pseudomorphic Al on Ag(110), 1 monolayer; r²SCAN+rVV10; electron work function 4.25 eV; closest film–substrate contact to Ag, first film layer 2.68 angstrom; Bader charge per atom in the first layer 0.80 e; absolute Hirshfeld spin moment per atom of the top layer 0.00 μ_B
bare Mo(110) slab, full inhibitor layer of 1,2,4-triazole (bound by triazole → C2H3N3*), 1.54 nm² supercell, coverage of 2.6 molecules/nm²; r²SCAN+rVV10; workfunction 3.49 eV
adlayer of atomic Si on Si-terminated ZrSi2(021) (axes c < a < b), simulation cell of 0.92 nm² in the surface plane; rev-vdW-DF2 (remark: lies above a mixture of thinner and denser layers in rev-vdW-DF2); work function at a coverage of 13.1 per nm² 4.67 eV; average net Bader charge on each adsorbate at 13.1 nm^-2 -0.07 e
an adlayer of BH on Ru(10-15), 1.35 nm² cell; rev-vdW-DF2 (remark: lies above a mixture of thinner and denser layers in rev-vdW-DF2); work function at a coverage of 8.9 per nm² 5.30 eV; average net Bader charge on each adsorbate at 8.9 nm^-2 -0.08 e
layer of NO adsorbed on the silicon-terminated (210) face of HfSi (indexed with b < c < a), simulation cell of 1.07 nm² in the surface plane; rev-vdW-DF2; work function at a coverage of 0.9 per nm² 4.84 eV; average net Bader charge on each adsorbate at 0.9 nm^-2 -1.82 e; work function at a coverage of 3.7 per nm² 5.95 eV; average net Bader charge on each adsorbate at 3.7 nm^-2 -1.77 e; work function at a coverage of 5.6 per nm² 6.19 eV; average net Bader charge on each adsorbate at 5.6 nm^-2 -1.77 e
bare W(110) slab, inhibitor layer of 1,2,4-triazole (bound by triazole → C2H3N3*), 1.48 nm² supercell, coverage of 0.7 molecules/nm²; r²SCAN+rVV10 (remark: sensitive to the site); workfunction 4.34 eV
one lithium atom on free-standing graphene with a double vacancy whose 4 edge atoms are replaced by oxygen, initial adsorption site, periodic layer of 70 atoms per supercell; r²SCAN+rVV10; work function on the side with the atom 3.59 eV
NH2 adsorbed on Al/Co-terminated CoAl(110), simulation cell of 0.91 nm² in the surface plane; rev-vdW-DF2; work function at a coverage of 1.1 per nm² 4.56 eV; average net Bader charge on each adsorbate at 1.1 nm^-2 -0.66 e; work function at a coverage of 4.4 per nm² 3.58 eV; average net Bader charge on each adsorbate at 4.4 nm^-2 -0.69 e; work function at a coverage of 8.8 per nm² 2.68 eV; average net Bader charge on each adsorbate at 8.8 nm^-2 -0.70 e
an adlayer of NH3 on Al-terminated θ-CuAl2(001), 1.46 nm² cell; rev-vdW-DF2 (remark: at best metastable in rev-vdW-DF2; the program warned about an electronic state); work function at a coverage of 6.8 per nm² 2.26 eV; average net Bader charge on each adsorbate at 6.8 nm^-2 -0.24 e
an adlayer of NH3 on Ir(211), 1.09 nm² cell; rev-vdW-DF2; work function at a coverage of 0.9 per nm² 4.57 eV; average net Bader charge on each adsorbate at 0.9 nm^-2 0.22 e; work function at a coverage of 3.7 per nm² 2.72 eV; average net Bader charge on each adsorbate at 3.7 nm^-2 0.14 e; work function at a coverage of 5.5 per nm² 2.09 eV; average net Bader charge on each adsorbate at 5.5 nm^-2 0.08 e
initially bare cubic TaN(100), after adsorbing 15.6 O per nm², 0.77 nm² cell; r²SCAN+rVV10 (remark: a rebuilt layer, which a real surface needn't reach; r2SCAN+rVV10's magnetism here may be an artefact; the slab may be too thin; the starting surface has a lower form); electron work function 6.02 eV; ΔΦ relative to the unmodified surface 2.90 eV
individual Al atom on free-standing graphene with a pore-6 defect (six atoms of one ring removed) and 6 O substitutionals on the rim sites, initial adsorption site, periodic layer of 66 atoms per supercell; r²SCAN+rVV10; work function on the side with the atom 3.20 eV
tantalum arsenide TaAs (I41md, tetragonal), free-standing 1.76 nm thick (001) film, asymmetric slab of 12 atomic layers, Ta-terminated top surface; RPBE on rescaled r²SCAN geometries (remark: this method missed its lab check on elements' work functions); work function Φ averaged over both faces 4.46 eV
Ni adatom on free-standing graphene with a divacancy, initial adsorption site, periodic layer of 70 atoms per supercell; r²SCAN+rVV10; work function on the side with the atom 4.66 eV
Cu (Fm-3m, cubic), free-standing 0.62 nm thick (111) film, thickness: 3 atomic layers, adsorbate: O (ordered, top side only), coverage: 9 atoms/nm²; PBEsol on rescaled r²SCAN geometries (remark: this method missed its lab check on elements' work functions); work function Φ averaged over both faces 5.83 eV
Rh(211) slab with a CO adsorbate layer, simulation cell of 1.07 nm² in the surface plane; rev-vdW-DF2; work function at a coverage of 9.4 per nm² 6.87 eV; average net Bader charge on each adsorbate at 9.4 nm^-2 -0.17 e; work function at a coverage of 11.2 per nm² 7.14 eV; average net Bader charge on each adsorbate at 11.2 nm^-2 -0.17 e; work function at a coverage of 13.1 per nm² 7.04 eV; average net Bader charge on each adsorbate at 13.1 nm^-2 -0.17 e
CH3 adlayer on the Sc/Si-terminated ScSi(010) surface (c < a < b), simulation cell of 1.16 nm² in the surface plane; rev-vdW-DF2 (remark: the surface itself rearranges); work function at a coverage of 10.3 per nm² 4.25 eV; average net Bader charge on each adsorbate at 10.3 nm^-2 -0.62 e; work function at a coverage of 11.2 per nm² 4.55 eV; average net Bader charge on each adsorbate at 11.2 nm^-2 -0.61 e
NO(ads) layer on hex-MoSi2(10-11) (Si-term.), simulation cell of 1.07 nm² in the surface plane; rev-vdW-DF2 (remark: the surface itself rearranges; at best metastable in rev-vdW-DF2); work function at a coverage of 4.7 per nm² 5.62 eV; average net Bader charge on each adsorbate at 4.7 nm^-2 -2.16 e; work function at a coverage of 6.6 per nm² 6.15 eV; average net Bader charge on each adsorbate at 6.6 nm^-2 -2.06 e; work function at a coverage of 7.5 per nm² 6.42 eV; average net Bader charge on each adsorbate at 7.5 nm^-2 -1.95 e
MoP (P-6m2), free-standing 1.78 nm thick (11-20) film, 11 atomic layers; RPBE on rescaled r²SCAN geometries (remark: this method missed its lab check on elements' work functions); Φ 4.44 eV
S adsorbed on clean NiAl(110), coverage 1.1 nm⁻², lateral cell area of 0.92 nm²; RPBE//r²SCAN+rVV10 (remark: r2SCAN+rVV10 missed its lab check on level shifts); electron work function 4.68 eV; ΔΦ relative to the unmodified surface 0.06 eV
an adlayer of atomic O on Si-terminated TiSi(210) (axes b < c < a), 0.97 nm² cell; rev-vdW-DF2 (remark: the surface itself rearranges; at best metastable in rev-vdW-DF2; may be far too high, as forms that rebuild the surface were set aside); work function at a coverage of 19.5 per nm² 4.92 eV; average net Bader charge on each adsorbate at 19.5 nm^-2 -1.42 e
pseudomorphic Cu/Ag(100), 3 ML film; r²SCAN+rVV10; electron work function 4.32 eV; closest film–substrate contact to Ag, first film layer 2.66 angstrom; Bader charge per atom in the first layer 0.06 e; absolute Hirshfeld spin moment per atom of the top layer 0.00 μ_B; d-band center of the top layer relative to the Fermi level -2.35 eV
O-adsorbed RhSi(011) (MnP-type, Si-terminated, axes b < a < c), simulation cell of 1.58 nm² in the surface plane; rev-vdW-DF2 (remark: the surface itself rearranges; may be far too high, as forms that rebuild the surface were set aside); work function at a coverage of 8.8 per nm² 6.35 eV; average net Bader charge on each adsorbate at 8.8 nm^-2 -1.46 e; work function at a coverage of 10.1 per nm² 6.37 eV; average net Bader charge on each adsorbate at 10.1 nm^-2 -1.44 e; work function at a coverage of 13.9 per nm² 6.37 eV; average net Bader charge on each adsorbate at 13.9 nm^-2 -1.46 e
Co (P63/mmc, hexagonal), free-standing 0.87 nm diameter [2-1-10] nanowire, 14 atoms/cell; r²SCAN on rescaled PBEsol geometries (remark: this method missed its lab check on elements' work functions); Φ 4.49 eV